Computed values

crystal, symmetry, method, volume [Å³ per atom]
TaV3C2, "Imma, orthorhombic", r2SCAN, 11.8
TaNb2C2, Immm, r2SCAN, 13.1